Simulation summary

Within r²SCAN, an O atom (bonded to 3 In and 1 Zn; 2.79 Å from the defect) at interstitial H (charge -1; as a hydroxyl; nearest metals Zn at 2.4 Å, In at 2.5 Å, Zn at 2.8 Å, Zn at 2.8 Å and Zn at 2.9 Å) in amorphous indium zinc oxide with an atomic In:Zn ratio of 2:1 (remark: such values missed their lab check; a learned potential made the glass; it may ionize in a larger cell; metals trap two of the electrons, and in HSE06 such forms are almost never as stable as charge +1; includes a lasting rearrangement of the glass) is found to have a quadrupole coupling C_Q of ¹⁷O of 2.66 MHz and a field-gradient asymmetry η of 0.52.
Within r²SCAN+rVV10, the band of the antisymmetric B-H stretch of BH2 bonded to Ge (one mode per cell) at the reacting site after the step BH3(g) → BH2* + H* (at two bonded surface atoms (bare Ge and bare Ge)) on otherwise H-covered Ge(110) (1.4 nm² cell) (remark: not checked against measurements; the product may have lower forms) is found to have an infrared intensity (per cell, field normal to the surface) of 3.3 km/mol.
Within r²SCAN+rVV10, the etch step (*Ge)GeCl3 + H(g) → *Ge• + GeHCl3(g) (H• breaking the last Ge-Ge back bond; once the site has reacted with 2 Cl2) on Si0.5Ge0.5(100)(2×1) with two Cl per dimer (one on each atom) (at a site with one Ge that starts bonded to Cl at 2.17, Cl at 2.17, Cl at 2.19 and Ge at 2.57 Å, whose 2.57 Å bond breaks, 1.22 nm² cell) (remark: includes the strain of a crowded layer; may include the relief of strain in an etched pit; one random arrangement of the alloy) is found to have a zero-point correction to the reaction energy (from the separated reactants to the separated products) of 0.19 eV.
SiH3CH3(ads) → CH3(ads) + SiH3(ads) on CoSi(100) (Co/Si termination, Co precoverage 20.5 nm⁻²) (cell cross-section 1.17 nm^2) was studied in RPBE//rev-vdW-DF2 (remark: not checked against measurements; a pose with a barely broken bond is lower; an adsorbed state may be short-lived; it may split as it lands), where its reaction energy (each species adsorbed separately) equals -0.25 eV.
Within r²SCAN, a Zn atom (bonded to 6 O at 1.97 to 2.37 Å) in amorphous Ga-Zn oxide (Ga:Zn = 2:1) (defect-free, quenched sample 3) (remark: such values missed their lab check; a learned potential made the glass) is found to have a quadrupole coupling C_Q of ⁶⁷Zn of 12.0 MHz and a field-gradient asymmetry η of 0.50.
Ge at the coincidence interface of Mo(110) with Ru(0001) (one solute atom per 1.05 nm², matched at 15:16 surface cells, rotated by 24.7°, Ru strained by 3% and 0.9%) was studied in RPBE (remark: the same calculation in r2SCAN missed its lab check; an idealized interface, with no sites tried inside the Ru), where its Rice-Wang change in the work of separation per solute atom (negative if embrittling) (solute on the Ru fracture surface) equals -0.64 eV.
Within PBEsol on r²SCAN+rVV10 geometries, a BaTiO3-based perovskite alloy with 1 Y on the Ba sublattice and 1 Al on the Ti sublattice per 8 formula units (Cm structure, one quasi-random supercell, no external stress, pseudo-cubic axes a, b, c from shortest to longest) (remark: not checked against measurements) is found to have a mean Born effective charge of Ba along a of 2.79 e, a mean Born effective charge of Ba along b of 2.79 e, a mean Born effective charge of Ba along c of 2.83 e, a mean Born effective charge of Y along a of 4.02 e, a mean Born effective charge of Y along b of 4.02 e and a mean Born effective charge of Y along c of 3.85 e.
the cleavage of the Ga–P bond by H3PO4 in water for the Ga(OH)2(H2O)-PH2 cluster model of GaP (no further explicit solvent waters, etchant at 1 M, metal binds the new group first) was studied in LC-ωPBE-D3(BJ)/SMD//B3LYP-D4 (remark: this method missed its lab check; no saddle was found, so a constrained structure stands in for it; in ωB97M-V/SMD it lies below a neighboring minimum, so is no barrier from that side; includes the metal's uptake of water; the metal may hold too few waters), where its Gibbs energy of the third transition state relative to the separated reactants (Ga-P breaks, 25 °C) equals -29.5 kJ/mol.